{"formula": "S2Se2SnTi", "sg": "#156", "case": "neutral Se vacancy (site 1 of 2), 24-atom supercell, elemental reference states", "xc": "MACE-MPA-0 (machine-learned potential)", "remark": "doubtful: it includes the strain energy of another functional's geometry", "formation energy E_f [eV]": 1.81}
{"formula": "O8Si2TaY", "sg": "#82", "case": "neutral O vacancy (site 1 of 2), 24-atom supercell, elemental reference states", "xc": "SevenNet-l3i5 (machine-learned potential)", "formation energy E_f [eV]": 5.38}
{"formula": "NbWSe2Te2", "sg": "P3m1", "case": "neutral Te vacancy (next to 3 Nb), 24-atom cell, from the pure elements", "xc": "GGA-PBEsol", "remark": "doubtful: it includes the strain energy of another functional's geometry", "formation energy E_f [eV]": 1.58}
{"formula": "CGe5Si6", "sg": "#156", "case": "neutral interstitial C, 36-atom supercell, elemental reference states", "xc": "GGA-PBE", "formation energy E_f [eV]": 3.49}
{"formula": "gallium nitride GaN", "case": "neutral H interstitial defect, +2% biaxial (0001) strain, 36-atom supercell, Ga-rich conditions", "xc": "PET-OMat-S (machine-learned potential)", "formation energy E_f [eV]": 1.45}
{"formula": "S5SeSn3", "sg": "#156", "case": "neutral S vacancy (site 2 of 5), 36-atom supercell, elemental reference states", "xc": "r²SCAN+D3(BJ)", "remark": "doubtful: it includes the strain energy of another functional's geometry", "formation energy E_f [eV]": 2.11}
{"formula": "zirconium titanium vanadium nitride ZrTiVN3", "sg": "#156", "case": "neutral N vacancy (next to 3 V and 3 Zr), 24-atom supercell, elemental reference states", "xc": "GGA-PBE", "formation energy E_f [eV]": 1.80}
{"formula": "Ge3Si2Sn", "sg": "#1", "case": "neutral antisite Si on the Ge sublattice (site 1 of 6), 24-atom supercell, elemental reference states", "xc": "GGA-PBEsol", "remark": "doubtful", "formation energy E_f [eV]": 0.09}
{"formula": "Hf2S3Se", "sg": "P3m1", "case": "neutral Se vacancy, 24-atom cell, from the pure elements", "xc": "r²SCAN+D3(BJ)-ATM", "formation energy E_f [eV]": 4.04}
{"formula": "BiSb3SeTe5", "sg": "Cm", "case": "neutral Sb vacancy (site 3 of 3), 30-atom cell, from the pure elements", "xc": "PET-MAD-S 1.6+D3(BJ) (machine-learned potential)", "formation energy E_f [eV]": 1.74}
{"formula": "tantalum selenide TaSe2", "case": "neutral Se vacancy in a sheet, in the selenium-rich limit, using a cell of 36 atoms", "xc": "r²SCAN", "formation energy E_f [eV]": 1.49}
{"formula": "ordered WS1.75Te0.25", "sg": "#156", "case": "neutral S vacancy (site 3 of 7), 36-atom supercell, elemental reference states", "xc": "rev-vdW-DF2", "remark": "doubtful: it includes the strain energy of another functional's geometry", "formation energy E_f [eV]": 3.61}
{"formula": "ordered MoSe1.5Te0.5", "sg": "#156", "case": "neutral interstitial Te, 24-atom supercell, elemental reference states", "xc": "PET-OMat-S+D3(BJ) (machine-learned potential)", "formation energy E_f [eV]": 3.42}
{"formula": "AsCaO6Sb", "sg": "#149", "case": "neutral Cu interstitial defect, 27-atom supercell, elemental reference states", "xc": "revTPSS", "remark": "doubtful: it includes the strain energy of another functional's geometry", "formation energy E_f [eV]": 3.38}
{"formula": "MoSTe", "sg": "P3m1", "case": "neutral S vacancy (site 3 of 4), 36-atom cell, from the pure elements", "xc": "LDA", "remark": "doubtful: it includes the strain energy of another functional's geometry", "formation energy E_f [eV]": 3.28}
{"formula": "ordered Ge0.5Si2.5N4", "sg": "#6", "case": "neutral N vacancy (site 8 of 8), 28-atom supercell, elemental reference states", "xc": "PET-OMat-S (machine-learned potential)", "formation energy E_f [eV]": 3.06}
{"formula": "Ca2GeO4", "sg": "#14", "case": "neutral O vacancy (site 4 of 4), 28-atom supercell, elemental reference states", "xc": "r²SCAN", "formation energy E_f [eV]": 3.91}
{"formula": "potassium tantalum niobium oxide K2TaNbO6", "sg": "#123", "case": "neutral interstitial O, 30-atom supercell, elemental reference states", "xc": "GGA-PBEsol", "formation energy E_f [eV]": 4.55}
{"formula": "cadmium zinc sulfide CdZn2S3", "sg": "#156", "case": "neutral Zn vacancy (site 2 of 4), 36-atom supercell, elemental reference states", "xc": "r²SCAN", "remark": "doubtful: it includes the strain energy of another functional's geometry", "formation energy E_f [eV]": 4.76}
{"formula": "lithium gallium sulfide LiGaS2", "sg": "#160", "case": "neutral interstitial Ga, 28-atom supercell, elemental reference states", "xc": "MACE-MPA-0 (machine-learned potential)", "formation energy E_f [eV]": 0.95}
{"formula": "GeN4SiSn", "sg": "#8", "case": "neutral Ge vacancy (6-fold site), 28-atom supercell, elemental reference states", "xc": "TPSS", "remark": "doubtful: it includes the strain energy of another functional's geometry", "formation energy E_f [eV]": 6.50}
{"formula": "ordered Ge0.5Si0.5O2", "sg": "#65", "case": "neutral interstitial O, 24-atom supercell, elemental reference states", "xc": "SevenNet-0 (machine-learned potential)", "formation energy E_f [eV]": 2.72}
{"formula": "Cd4Zn2S5Se", "sg": "P1", "case": "neutral H interstitial, 24-atom cell, from the pure elements", "xc": "rev-vdW-DF2", "remark": "doubtful: it includes the strain energy of another functional's geometry", "formation energy E_f [eV]": 1.85}
{"formula": "CSi", "sg": "#44", "case": "neutral C vacancy (site 3 of 3), in the silicon-rich limit, using a cell of 30 atoms", "xc": "GGA-PBE", "formation energy E_f [eV]": 0.03}